DFT results

| Formula | Symmetry | Case | Method | Remark | Result |
|---|---|---|---|---|---|
| Fe6 Ir1 Ru1 | P-6m2 | superlattice with a 1 + 1 repeat | TM | doubtful: it includes the strain energy of another functional's geometry | formation energy per atom 0.11 eV atom⁻¹ |
| Ca1 O6 Sr1 Ti2 | P4/mmm | superlattice with a 1 + 1 repeat | DFT-PBEsol | - | absorption edge at α = 10 μm⁻¹ 2.717 eV; R at 589 nm 21.31 %; refractive index at 589 nm 2.715; extinction coefficient at 589 nm 0.002; refractive index at 193 nm 2.138 |
| C2 Ga1 Ge1 Mn2 Zr2 | P3m1 | superlattice with a 2 + 2 repeat | MS1 | doubtful: it includes the strain energy of another functional's geometry | formation energy per atom -0.36 eV atom⁻¹ |
| ordered AlSb0.5As0.5 | Cmmm | superlattice with a 1 + 1 repeat | r2SCAN+D4 | - | absorption edge at α = 10 μm⁻¹ 2.784 eV; R at 589 nm 30.54 %; refractive index at 589 nm 3.469; extinction coefficient at 589 nm 0.068; refractive index at 193 nm 1.171; extinction coefficient at 193 nm 2.613 |